Formula & Space group & experiment & Theory & Result \\
\hline
LaLu₂Zn & #99 & - & GGA-PBEsol & mass per unit volume 8.824 g/cm3; mean NN distance 3.117 Å; a-axis length 3.493 Å; lattice parameter c 8.547 Å; average Lu-site bond length (first coordination sphere) 3.383 Å \\
HfZrBr5Cl & Cm & - & r2SCAN+D3(BJ) & mass per unit volume 4.836 g/cm3; mean NN distance 2.613 Å; a-axis length 6.665 Å; unit-cell parameter b 11.73 Å; lattice parameter c 6.188 Å; lattice angle β of the conventional cell 90.37 ° \\
Al₃Cu₄Ti & #123 & - & r²SCAN & mass per unit volume 6.025 g/cm3; mean NN distance 2.564 Å; a-axis length 4.081 Å; lattice parameter c 6.339 Å; Cu-site bond length averaged over the 8 nearest neighbours 2.584 Å \\
In2AlGaP3As & Cm & - & HSE & mass per unit volume 4.354 g/cm3; mean NN distance 2.441 Å; a-axis length 8.106 Å; unit-cell parameter b 8.080 Å; lattice parameter c 5.756 Å; lattice angle β of the conventional cell 90.01 ° \\
Cu₂GeSe₃TeZn & #8 & - & r²SCAN & mass per unit volume 5.666 g/cm3; mean NN distance 2.429 Å; a-axis length 8.084 Å; unit-cell parameter b 8.019 Å; lattice parameter c 6.959 Å; lattice angle β of the conventional cell 125.1 ° \\
SSe₃Sn₃Te₂ & #156 & - & r2SCAN+D3(BJ) & mass per unit volume 5.872 g/cm3; mean NN distance 2.749 Å; a-axis length 3.888 Å; lattice parameter c 19.02 Å; Sn-site bond length averaged over the 6 nearest neighbours 2.772 Å \\
LaAuSeTe & R-3m & - & r²SCAN & mass per unit volume 7.386 g/cm3; mean NN distance 2.835 Å; a-axis length 4.728 Å; lattice parameter c 37.80 Å; Au-site bond length averaged over the 4 nearest neighbours 2.840 Å \\
ClMgO₆Tl & #149 & - & r²SCAN & mass per unit volume 6.108 g/cm3; mean NN distance 1.786 Å; a-axis length 4.957 Å; lattice parameter c 4.601 Å; Cl-site bond length averaged over the 6 nearest neighbours 1.684 Å \\
Al₂BGa₂Sb₅ & #160 & - & r²SCAN & mass per unit volume 5.003 g/cm3; mean NN distance 2.548 Å; a-axis length 4.231 Å; lattice parameter c 52.22 Å; average Sb-site bond length (first coordination sphere) 2.594 Å \\
F₅KTi & #71 & - & r²SCAN & mass per unit volume 2.394 g/cm3; mean NN distance 1.963 Å; a-axis length 3.924 Å; unit-cell parameter b 7.271 Å; lattice parameter c 8.848 Å; Ti-site bond length averaged over the 6 nearest neighbours 1.879 Å \\
Li₂O & #164 & Li2O (CaF2 type, Fm-3m): density = 2.013 g/cm³ & r2SCAN+rVV10 & mass per unit volume 1.607 g/cm3; mean NN distance 1.900 Å; a-axis length 3.074 Å; lattice parameter c 3.772 Å; Li-site bond length averaged over the 3 nearest neighbours 1.900 Å \\
Au₄Ca₃P₄Sr & #12 & - & r²SCAN & mass per unit volume 7.242 g/cm3; mean NN distance 2.699 Å; a-axis length 17.77 Å; unit-cell parameter b 4.285 Å; lattice parameter c 7.421 Å; lattice angle β of the conventional cell 114.7 ° \\